Simulation summary

- Sc2SbSe [R-3m]: SCAN electronic density of states near the Fermi level (within about 0.2 eV) 0.473 states/eV per atom, average v_F 5.024 10⁵ m/s
- YNi4Ga [Cmmm]: rSCAN electronic density of states near the Fermi level (within about 0.2 eV) 0.545 states/eV per atom
- AlHf2Ti [P4/mmm], on the lattice of HgHf2Ti: DFT-PBEsol electronic density of states near the Fermi level (within about 0.2 eV) 1.124 states/eV per atom, average v_F 3.119 10⁵ m/s
- Zr3SSeTe4 [P3m1], +2% biaxial strain in the (0001) plane: DFT-PBEsol electronic density of states near the Fermi level (within about 0.2 eV) 0.168 states/eV per atom
- Hf3ZrN4 [Pmm2], on the lattice of Hf3TiN4: DFT-r2SCAN electronic density of states near the Fermi level (within about 0.2 eV) 0.248 states/eV per atom
- distrontium cuprate [Immm], +1% uniaxial strain along [001]: DFT-r2SCAN electronic density of states near the Fermi level (within about 0.2 eV) 0.117 states/eV per atom, energy relative to the unstrained structure 0.783 meV per atom, axial stress under uniaxial loading (tensile positive) 1.718 GPa
- ordered Ga0.6Al0.4As0.2Sb0.8 [R3m]: SCAN electronic density of states near the Fermi level (within about 0.2 eV) 0.035 states/eV per atom
- PdIn [Pm-3m], +1% biaxial strain in the (111) plane: DFT-r2SCAN electronic density of states near the Fermi level (within about 0.2 eV) 0.316 states/eV per atom, average v_F 11.04 10⁵ m/s, energy relative to the unstrained structure 1.615 meV per atom, direction-averaged in-plane stress σ_ip (positive for tension) 1.860 GPa
- AlB2-type magnesium diboride [P6/mmm], +3% uniaxial strain along [11-20]: mBEEF electronic density of states near the Fermi level (within about 0.2 eV) 0.215 states/eV per atom, average v_F 8.648 10⁵ m/s, energy relative to the unstrained structure 10.84 meV per atom, axial stress under uniaxial loading (tensile positive) 12.71 GPa
- Ti3Zn2Ga [P4/mmm], +1.5% biaxial strain in the (001) plane: DFT-r2SCAN electronic density of states near the Fermi level (within about 0.2 eV) 0.906 states/eV per atom, energy relative to the unstrained structure 2.314 meV per atom, direction-averaged in-plane stress σ_ip (positive for tension) 1.332 GPa
- Au2AgZn [P4/mmm]: r2SCAN+rVV10 electronic density of states near the Fermi level (within about 0.2 eV) 0.261 states/eV per atom, average v_F 11.32 10⁵ m/s
- HfTi2 [P6/mmm]: r2SCAN+SOC electronic density of states near the Fermi level (within about 0.2 eV) 0.772 states/eV per atom, average v_F 2.457 10⁵ m/s
- WPt5 [P-62m]: OFR2 electronic density of states near the Fermi level (within about 0.2 eV) 1.077 states/eV per atom
- Hg2AlBiO6 [R3]: DFT-PBEsol electronic density of states near the Fermi level (within about 0.2 eV) 0.398 states/eV per atom, Hill-averaged shear modulus G_H 18.58 GPa, E_VRH 52.95 GPa, elastic stiffness constant C11 231.5 GPa, elastic stiffness constant C12 116.5 GPa, elastic stiffness constant C13 77.01 GPa
- Ag3PSe4 [P-43m]: AM05 electronic density of states near the Fermi level (within about 0.2 eV) 0.180 states/eV per atom, Hill-averaged shear modulus G_H 9.59 GPa, E_VRH 27.11 GPa, elastic stiffness constant C11 60.01 GPa, elastic stiffness constant C12 48.22 GPa, elastic stiffness constant C44 13.29 GPa
- BaLaPd2P2 [P-3m1]: DFT-PBEsol electronic density of states near the Fermi level (within about 0.2 eV) 0.262 states/eV per atom
- Mg2Zr2Al [I4/mmm]: rev-vdW-DF2 electronic density of states near the Fermi level (within about 0.2 eV) 0.624 states/eV per atom
- Ti2Rh2Co3Ni [Fmmm]: HISS electronic density of states near the Fermi level (within about 0.2 eV) 0.253 states/eV per atom
- Sc2Au4ZnGa [P4/mmm]: DFT-HSE06 electronic density of states near the Fermi level (within about 0.2 eV) 0.403 states/eV per atom
- TaSi [I41md]: SCAN electronic density of states near the Fermi level (within about 0.2 eV) 0.776 states/eV per atom, average v_F 2.533 10⁵ m/s
- TaZnAl2 [I-4m2]: WC electronic density of states near the Fermi level (within about 0.2 eV) 0.348 states/eV per atom, average v_F 5.441 10⁵ m/s
- MgTaAu2 [Pmmm], on the lattice of MgTaIr2: DFT-HSE06 electronic density of states near the Fermi level (within about 0.2 eV) 0.454 states/eV per atom, average v_F 6.005 10⁵ m/s
- SnNBr [P4/nmm]: rVV10+U (remark: doubtful) electronic density of states near the Fermi level (within about 0.2 eV) 0.386 states/eV per atom
- TaTi2W3 [Amm2]: DFT-HSE06 electronic density of states near the Fermi level (within about 0.2 eV) 0.972 states/eV per atom, Hill-averaged shear modulus G_H 64.22 GPa, E_VRH 175.6 GPa, polycrystalline Poisson's ratio ν (Hill average) 0.367, longitudinal sound velocity v_l (polycrystalline) 4.670 km s⁻¹, transverse wave speed c_T in a polycrystalline solid 2.139 km s⁻¹
- TaHfWMo [P4mm]: DFT (LDA) electronic density of states near the Fermi level (within about 0.2 eV) 1.107 states/eV per atom, average v_F 5.046 10⁵ m/s
- Pd3Se2 [R32]: N12 electronic density of states near the Fermi level (within about 0.2 eV) 0.375 states/eV per atom
- HgTaPd [P4/nmm]: optB88-vdW electronic density of states near the Fermi level (within about 0.2 eV) 0.427 states/eV per atom
- rhombohedral nickel carbide, +1% biaxial strain in the (10-10) plane: DFT-r2SCAN electronic density of states near the Fermi level (within about 0.2 eV) 0.629 states/eV per atom, energy relative to the unstrained structure 1.520 meV per atom, direction-averaged in-plane stress σ_ip (positive for tension) 2.539 GPa
- Ru2PtGa4 [I4/mmm]: DFT-PBEsol electronic density of states near the Fermi level (within about 0.2 eV) 0.446 states/eV per atom, Hill-averaged shear modulus G_H 70.55 GPa, E_VRH 187.1 GPa, elastic stiffness constant C11 237.7 GPa, elastic stiffness constant C12 152.5 GPa, elastic stiffness constant C13 141.1 GPa
- Sn2TaSe4Te2 [C2/m], +1% biaxial strain in the (001) plane, other dimensions held: HSE06+D3(BJ) electronic density of states near the Fermi level (within about 0.2 eV) 0.208 states/eV per atom, energy relative to the unstrained structure 1.451 meV per atom, direction-averaged in-plane stress σ_ip (positive for tension) 0.848 GPa
- Ta2Ru3C2N3 [P3m1]: DFT-PBEsol electronic density of states near the Fermi level (within about 0.2 eV) 0.496 states/eV per atom
- In2TeSe [P4mm]: DFT-PBEsol electronic density of states near the Fermi level (within about 0.2 eV) 0.412 states/eV per atom, average v_F 8.893 10⁵ m/s, Hill-averaged shear modulus G_H 15.09 GPa, E_VRH 40.51 GPa, elastic stiffness constant C11 84.20 GPa, elastic stiffness constant C12 46.13 GPa